Relaxed structures from a DFT study of these cases:
- MoCl5 adsorbed on a full inhibitor layer of trimethoxy(propyl)silane (bound by Si(nPr)(OMe)3 + H* → SiC5H13O2* + CH4O; 1.6 per nm²) on amorphous Ta2O5 with 4.7 OH per nm²
- the reaction O-H* + MoCl5 → O-MoCl4* + HCl at a full inhibitor layer of trimethoxy(propyl)silane (bound by Si(nPr)(OMe)3 + H* → SiC5H13O2* + CH4O; 1.6 per nm²) on amorphous Ta2O5 with 4.7 OH per nm²
- the reaction O-[C5H13O2Si]* + MoCl5 → O-MoCl4* + [C5H13O2Si]Cl at a full inhibitor layer of trimethoxy(propyl)silane (bound by Si(nPr)(OMe)3 + H* → SiC5H13O2* + CH4O; 1.6 per nm²) on amorphous Ta2O5 with 4.7 OH per nm²
- the reaction MoCl5 → MoCl4* + Cl* at a full inhibitor layer of trimethoxy(propyl)silane (bound by Si(nPr)(OMe)3 + H* → SiC5H13O2* + CH4O; 1.6 per nm²) on amorphous Ta2O5 with 4.7 OH per nm²
- MoCl5 adsorbed on a full inhibitor layer of trimethoxy(propyl)silane (bound by Si(nPr)(OMe)3 + H* → SiC5H13O2* + CH4O; 1.6 per nm²), less one molecule per cell, on amorphous Ta2O5 with 4.7 OH per nm²
- the reaction O-H* + MoCl5 → O-MoCl4* + HCl at a full inhibitor layer of trimethoxy(propyl)silane (bound by Si(nPr)(OMe)3 + H* → SiC5H13O2* + CH4O; 1.6 per nm²), less one molecule per cell, on amorphous Ta2O5 with 4.7 OH per nm²
- the reaction O-[C5H13O2Si]* + MoCl5 → O-MoCl4* + [C5H13O2Si]Cl at a full inhibitor layer of trimethoxy(propyl)silane (bound by Si(nPr)(OMe)3 + H* → SiC5H13O2* + CH4O; 1.6 per nm²), less one molecule per cell, on amorphous Ta2O5 with 4.7 OH per nm²
- the reaction MoCl5 → MoCl4* + Cl* at a full inhibitor layer of trimethoxy(propyl)silane (bound by Si(nPr)(OMe)3 + H* → SiC5H13O2* + CH4O; 1.6 per nm²), less one molecule per cell, on amorphous Ta2O5 with 4.7 OH per nm²

They can include metastable forms and reference structures, such as a clean host or a free molecule. Learned potentials proposed many of the starting structures, and made any amorphous part.

A slab (C5Cl4H23MoO68SiTa24, net moment 1 μB), relaxed in r2SCAN+rVV10 with the first 49 atoms held:
126
Lattice="11.1278 0 0 -0.443 11.4116 0 0 0 30" pbc="T T F"
H 3.724 9.519 6
H 2.882 7.387 6.176
O 2.842 9.295 6.318
O 2.924 6.495 6.567
H 0.595 9.244 6.573
H 1.854 0.684 7.546
O 0.745 9.534 7.479
H 6.773 5.905 7.679
O 9.882 7.999 7.74
O 7.698 6.181 7.752
O 4.599 10.291 7.785
O 2.536 0.328 8.125
O 4.84 5.154 8.054
Ta 2.679 9.712 8.248
Ta 3.183 6.081 8.387
O 7.596 0.341 8.471
O 9.711 10.951 8.577
H 5.228 4.593 8.747
O 1.61 5.16 8.701
O 10.525 2.332 8.774
O 10.202 5.142 8.752
Ta 9.133 6.652 8.841
O 3.209 7.957 8.753
Ta 5.841 0.005 9.033
O 1.934 2.64 8.963
Ta 10.502 9.309 9.037
O 4.866 1.625 9.154
Ta 9.224 1.087 9.33
Ta 0.371 3.85 9.551
O 7.918 2.576 9.663
O 1.227 9.525 9.707
Ta 3.028 1.444 9.814
O 8.508 8.423 9.819
O 3.427 10.754 9.916
O -0.254 7.551 10.129
O 3.652 5.793 10.381
O 8.093 5.995 10.474
O 5.946 4.169 10.618
O 5.814 10.594 10.649
Ta 7.89 4.029 10.814
O 9.86 3.814 10.904
O 9.649 0.663 11.041
O 5.704 8.032 10.97
O 10.435 9.963 11.014
O 1.763 1.004 11.234
O 3.557 2.826 11.165
O 1.224 3.877 11.188
Ta 7.494 7.897 11.373
O 2.809 8.551 11.393
Ta 4.324 4.608 11.559
Ta 0.807 8.413 11.559
Ta 4.372 9.517 11.611
Ta -0.193 11.407 12.193
O -0.062 2.023 12.547
O 1.256 6.791 12.479
O 7.69 9.423 12.468
O 3.744 11.214 12.497
O 7.994 3.504 12.581
Ta 1.935 2.723 12.715
O 10.188 8.092 12.69
O 1.011 9.986 12.707
O 5.38 5.455 12.927
Ta 10.023 3.588 12.967
O 2.91 4.613 12.971
O 9.953 5.43 12.975
O 7.674 6.833 13.001
O 4.824 9.032 13.354
O 3.545 2.289 13.683
O 9.767 11.065 13.703
O 1.601 0.876 13.752
O 0.754 3.918 13.801
O 7.284 0.101 14.128
Ta 3.438 0.365 14.065
Ta 1.728 5.806 14.088
Ta 9.641 7.013 14.071
Ta 8.244 10.164 14.139
Ta 6.488 5.938 14.364
O 3.033 7.131 14.444
O 9.378 3.167 14.744
O 0.131 6.675 14.917
O 8.68 8.509 14.953
O 2.919 10.074 14.977
O 8.358 5.686 15.126
Ta 4.042 8.544 15.165
O 5.671 7.269 15.262
O 4.877 0.813 15.376
O 6.309 4.368 15.432
O 2.062 5.04 15.833
Ta 6.602 0.398 15.859
Ta 8.094 3.805 15.945
O 5.573 9.805 15.955
O 8.054 10.808 16.116
H 0.319 2.552 16.161
H 0.844 0.006 16.259
H 2.688 1.76 16.331
O 7.358 2.066 16.315
H 6.089 9.257 16.578
H 8.321 10.231 16.846
O 3.613 8.175 16.961
C 0.89 2.679 17.089
C 1.419 0.199 17.17
C 1.988 1.615 17.167
Si 1.471 4.436 17.224
H 1.76 10.854 17.243
H 4.181 5.547 17.401
H 0.918 7.177 17.466
O 8.836 4.277 17.563
H 9.768 4.648 17.704
O 0.105 5.264 17.687
H 0.179 2.511 17.908
H 4.424 3.847 17.868
H 10.314 7.096 17.86
H 3.847 8.41 17.869
H 0.745 0.07 18.02
O 6.419 0.109 17.972
H 2.591 1.767 18.068
C 0.164 6.654 18.056
C 3.979 4.8 18.172
O 2.578 4.66 18.391
Cl 7.143 8.547 18.365
H 4.432 5.121 19.11
H 0.401 6.739 19.117
Mo 6.391 10.572 19.349
Cl 8.629 10.97 19.711
Cl 4.486 9.346 19.889
Cl 6.398 0.412 21.201

A slab (C5H24O68SiTa24), relaxed in r2SCAN+rVV10 with the first 49 atoms held:
122
Lattice="11.1278 0 0 -0.443 11.4116 0 0 0 27.5" pbc="T T F"
H 3.724 9.519 6
H 2.882 7.387 6.176
O 2.842 9.295 6.318
O 2.924 6.495 6.567
H 0.595 9.244 6.573
H 1.854 0.684 7.546
O 0.745 9.534 7.479
H 6.773 5.905 7.679
O 9.882 7.999 7.74
O 7.698 6.181 7.752
O 4.599 10.291 7.785
O 2.536 0.328 8.125
O 4.84 5.154 8.054
Ta 2.679 9.712 8.248
Ta 3.183 6.081 8.387
O 7.596 0.341 8.471
O 9.711 10.951 8.577
H 5.228 4.593 8.747
O 1.61 5.16 8.701
O 10.525 2.332 8.774
O 10.202 5.142 8.752
Ta 9.133 6.652 8.841
O 3.209 7.957 8.753
Ta 5.841 0.005 9.033
O 1.934 2.64 8.963
Ta 10.502 9.309 9.037
O 4.866 1.625 9.154
Ta 9.224 1.087 9.33
Ta 0.371 3.85 9.551
O 7.918 2.576 9.663
O 1.227 9.525 9.707
Ta 3.028 1.444 9.814
O 8.508 8.423 9.819
O 3.427 10.754 9.916
O -0.254 7.551 10.129
O 3.652 5.793 10.381
O 8.093 5.995 10.474
O 5.946 4.169 10.618
O 5.814 10.594 10.649
Ta 7.89 4.029 10.814
O 9.86 3.814 10.904
O 9.649 0.663 11.041
O 5.704 8.032 10.97
O 10.435 9.963 11.014
O 1.763 1.004 11.234
O 3.557 2.826 11.165
O 1.224 3.877 11.188
Ta 7.494 7.897 11.373
O 2.809 8.551 11.393
Ta 0.806 8.429 11.546
Ta 4.327 4.608 11.555
Ta 4.376 9.516 11.615
Ta -0.211 11.404 12.216
O 1.236 6.768 12.418
O -0.047 2.024 12.546
O 7.699 9.407 12.468
O 3.759 11.196 12.523
O 8.005 3.511 12.584
Ta 1.947 2.711 12.709
O 10.199 8.092 12.694
O 0.993 9.983 12.722
O 5.383 5.459 12.917
Ta 10.042 3.593 12.957
O 2.915 4.603 12.959
O 9.967 5.431 12.975
O 7.688 6.822 12.999
O 4.837 9.011 13.361
O 3.552 2.279 13.676
O 9.7 11.106 13.691
O 1.607 0.869 13.768
O 0.772 3.918 13.812
Ta 1.734 5.835 14.022
Ta 3.453 0.362 14.091
Ta 9.643 7.017 14.069
Ta 8.198 10.155 14.166
O 6.69 11.308 14.224
O 3.042 7.161 14.301
Ta 6.495 5.933 14.353
O 9.4 3.138 14.733
O 0.144 6.676 14.904
O 8.673 8.492 14.964
O 2.883 10.048 14.996
O 8.368 5.668 15.132
Ta 4.028 8.536 15.145
O 5.665 7.252 15.249
O 6.311 4.347 15.402
O 4.795 0.813 15.457
O 2.184 5.163 15.806
H 1.084 2.478 15.886
Ta 8.091 3.768 15.9
Ta 6.518 0.355 16.025
O 8.035 10.797 16.142
O 5.397 9.768 16.169
O 7.338 2.048 16.261
H 0.224 0.208 16.425
H 2.587 2.207 16.738
C 1.562 2.583 16.868
O 3.51 7.915 16.879
H 8.33 10.263 16.883
Si 1.709 4.407 17.141
H 5.514 9.445 17.071
H 3.395 7.004 17.181
H 1.276 11.242 17.282
C 0.721 0.264 17.397
H 0.733 6.97 17.403
O 8.825 4.163 17.565
H 9.795 4.38 17.664
O 0.218 4.955 17.656
C 0.803 1.711 17.873
H 10.18 6.636 17.856
O 6.437 0.07 17.953
H 10.919 2.107 18.011
C 0.09 6.342 18.02
H -0.274 11.048 18.102
O 2.805 4.893 18.265
H 6.846 0.715 18.534
H 1.283 1.751 18.856
H 0.344 6.473 19.074
H 3.245 3.411 19.649
C 2.798 4.408 19.598
H 1.783 4.358 20.008
H 3.389 5.087 20.213

A slab (C5Cl5H24MoO68SiTa24, net moment 1 μB), relaxed in r2SCAN+rVV10 with the first 49 atoms held:
128
Lattice="11.1278 0 0 -0.443 11.4116 0 0 0 30" pbc="T T F"
H 3.724 9.519 6
H 2.882 7.387 6.176
O 2.842 9.295 6.318
O 2.924 6.495 6.567
H 0.595 9.244 6.573
H 1.854 0.684 7.546
O 0.745 9.534 7.479
H 6.773 5.905 7.679
O 9.882 7.999 7.74
O 7.698 6.181 7.752
O 4.599 10.291 7.785
O 2.536 0.328 8.125
O 4.84 5.154 8.054
Ta 2.679 9.712 8.248
Ta 3.183 6.081 8.387
O 7.596 0.341 8.471
O 9.711 10.951 8.577
H 5.228 4.593 8.747
O 1.61 5.16 8.701
O 10.525 2.332 8.774
O 10.202 5.142 8.752
Ta 9.133 6.652 8.841
O 3.209 7.957 8.753
Ta 5.841 0.005 9.033
O 1.934 2.64 8.963
Ta 10.502 9.309 9.037
O 4.866 1.625 9.154
Ta 9.224 1.087 9.33
Ta 0.371 3.85 9.551
O 7.918 2.576 9.663
O 1.227 9.525 9.707
Ta 3.028 1.444 9.814
O 8.508 8.423 9.819
O 3.427 10.754 9.916
O -0.254 7.551 10.129
O 3.652 5.793 10.381
O 8.093 5.995 10.474
O 5.946 4.169 10.618
O 5.814 10.594 10.649
Ta 7.89 4.029 10.814
O 9.86 3.814 10.904
O 9.649 0.663 11.041
O 5.704 8.032 10.97
O 10.435 9.963 11.014
O 1.763 1.004 11.234
O 3.557 2.826 11.165
O 1.224 3.877 11.188
Ta 7.494 7.897 11.373
O 2.809 8.551 11.393
Ta 0.804 8.454 11.546
Ta 4.332 4.617 11.555
Ta 4.372 9.523 11.595
Ta 0.226 0.012 12.22
O 1.301 6.76 12.443
O 7.722 9.398 12.471
O 3.779 11.18 12.525
O -0.049 2.033 12.557
O 7.998 3.502 12.582
Ta 1.955 2.713 12.711
O 1.01 10.002 12.699
O 10.283 8.071 12.753
O 5.371 5.562 12.854
Ta 10.017 3.583 12.999
O 2.925 4.6 12.958
O 9.962 5.425 12.981
O 7.718 6.826 12.993
O 4.802 8.975 13.35
O 3.581 2.271 13.646
O 9.709 11.106 13.69
O 1.621 0.877 13.767
O 0.785 3.923 13.82
Ta 1.688 5.811 13.996
Ta 3.472 0.374 14.09
Ta 9.641 6.996 14.105
Ta 8.201 10.162 14.177
O 6.703 11.296 14.229
Ta 6.486 5.946 14.322
O 2.957 7.117 14.52
O 9.395 3.181 14.764
O 0.143 6.56 14.94
O 8.679 8.485 14.959
O 2.904 10.036 14.969
O 8.322 5.701 15.146
Ta 4.043 8.532 15.11
O 6.29 4.272 15.191
O 5.644 7.256 15.229
O 4.801 0.778 15.463
Ta 8.007 3.785 15.901
Ta 6.52 0.343 16.065
Cl 2.553 4.68 16.103
O 5.431 9.713 16.127
O 7.327 2.028 16.229
O 8.023 10.778 16.156
H 5.883 9.21 16.816
H 8.407 10.336 16.918
O 3.525 8.037 16.996
O 8.598 4.208 17.564
O 1.261 6.8 17.719
H 3.667 8.687 17.699
Cl 5.137 5.63 17.945
O 6.4 0.062 17.958
Mo 2.787 6.28 18.158
H 8.556 4.698 18.461
H 6.719 0.679 18.624
H 9.883 6.599 18.616
H 8.426 2.138 18.997
H 10.477 0.729 19.089
H 8.592 11.11 19.142
Cl 2.265 4.471 19.498
C 9.901 6.195 19.627
C 9.598 0.466 19.681
O 8.73 5.362 19.778
H 10.816 5.616 19.76
C 8.733 1.692 19.95
Cl 3.23 7.674 19.961
H 10.423 3.007 20.335
H 9.866 7.004 20.356
H 7.818 1.399 20.475
H 9.947 0.02 20.614
C 9.463 2.745 20.8
H 6.027 5.816 20.768
O 6.938 3.965 21.105
Si 8.508 4.309 21.05
H 4.95 4.446 21.061
C 5.888 4.91 21.359
H 9.711 2.321 21.778
H 5.863 5.154 22.422
Cl 9.137 5.318 22.723

A slab (Cl4H11MoO66Ta24, net moment 1 μB), relaxed in r2SCAN+rVV10 with the first 49 atoms held:
106
Lattice="11.1278 0 0 -0.443 11.4116 0 0 0 30" pbc="T T F"
H 3.724 9.519 6
H 2.882 7.387 6.176
O 2.842 9.295 6.318
O 2.924 6.495 6.567
H 0.595 9.244 6.573
H 1.854 0.684 7.546
O 0.745 9.534 7.479
H 6.773 5.905 7.679
O 9.882 7.999 7.74
O 7.698 6.181 7.752
O 4.599 10.291 7.785
O 2.536 0.328 8.125
O 4.84 5.154 8.054
Ta 2.679 9.712 8.248
Ta 3.183 6.081 8.387
O 7.596 0.341 8.471
O 9.711 10.951 8.577
H 5.228 4.593 8.747
O 1.61 5.16 8.701
O 10.525 2.332 8.774
O 10.202 5.142 8.752
Ta 9.133 6.652 8.841
O 3.209 7.957 8.753
Ta 5.841 0.005 9.033
O 1.934 2.64 8.963
Ta 10.502 9.309 9.037
O 4.866 1.625 9.154
Ta 9.224 1.087 9.33
Ta 0.371 3.85 9.551
O 7.918 2.576 9.663
O 1.227 9.525 9.707
Ta 3.028 1.444 9.814
O 8.508 8.423 9.819
O 3.427 10.754 9.916
O -0.254 7.551 10.129
O 3.652 5.793 10.381
O 8.093 5.995 10.474
O 5.946 4.169 10.618
O 5.814 10.594 10.649
Ta 7.89 4.029 10.814
O 9.86 3.814 10.904
O 9.649 0.663 11.041
O 5.704 8.032 10.97
O 10.435 9.963 11.014
O 1.763 1.004 11.234
O 3.557 2.826 11.165
O 1.224 3.877 11.188
Ta 7.494 7.897 11.373
O 2.809 8.551 11.393
Ta 0.806 8.452 11.547
Ta 4.331 4.616 11.551
Ta 4.37 9.529 11.593
Ta 0.228 0.013 12.219
O 1.299 6.751 12.436
O 7.727 9.394 12.472
O 3.771 11.191 12.516
O -0.056 2.037 12.563
O 8.001 3.493 12.581
Ta 1.95 2.719 12.713
O 1.011 10.001 12.697
O 5.368 5.578 12.841
O 10.29 8.067 12.766
O 2.921 4.603 12.946
Ta 10.009 3.583 13.012
O 9.95 5.424 12.986
O 7.722 6.824 12.993
O 4.805 9 13.347
O 3.579 2.281 13.647
O 9.716 11.106 13.692
O 1.622 0.88 13.763
O 0.785 3.927 13.826
Ta 1.699 5.815 13.993
Ta 3.474 0.384 14.085
Ta 9.647 6.993 14.117
Ta 8.207 10.162 14.177
O 6.719 11.305 14.225
Ta 6.487 5.956 14.305
O 2.938 7.16 14.495
O 9.389 3.22 14.794
O 0.15 6.543 14.945
O 8.682 8.482 14.959
O 2.901 10.054 14.978
O 6.299 4.232 15.111
Ta 4.038 8.549 15.104
O 8.305 5.712 15.163
O 5.635 7.269 15.19
O 4.815 0.784 15.451
Ta 7.965 3.795 15.901
Cl 2.731 4.684 16.029
Ta 6.525 0.337 16.064
O 5.437 9.718 16.124
O 7.34 2.025 16.217
O 8.022 10.765 16.161
H 5.889 9.204 16.805
H 8.389 10.298 16.917
O 3.565 8.014 16.985
O 8.42 4.256 17.648
H 3.701 8.648 17.705
O 1.376 6.649 17.773
Cl 5.391 5.676 17.886
O 6.396 0.081 17.953
Mo 2.939 6.215 18.144
H 7.872 4.77 18.258
H 6.701 0.66 18.655
Cl 2.624 4.354 19.438
Cl 3.384 7.618 19.928
